According to LDA on r2SCAN+rVV10 geometries, a free-standing (011) film of 8 cation layers cut from polar orthorhombic (Pca21) HfO2 (polar axis c, with 1 × (F⁻ added on the positive face and O replaced by F on the negative face) per 37 Å² cell) (remark: not checked against measurements; rough, as the bare film leaves this phase) has an energy change from the bare film (per pair of charges put on the faces, taking up HF and giving off H2O, negative if favorable) of -2.208 eV. According to r2SCAN on r2SCAN+rVV10 geometries, a free-standing (001) slab of polar orthorhombic (Pca21) ZrO₂ with 6 cation layers ([001] polar axis, 1×2 in-plane cell, 2 OH⁻ per 53 Å² cell bound to the positive side, each balanced by one H⁺ bound to the negative side) (remark: not checked against measurements; rough, as the bare film leaves this phase) has an energy change from the bare film (per pair of charges put on the faces, taking up H2O, negative if favorable) of -1.503 eV.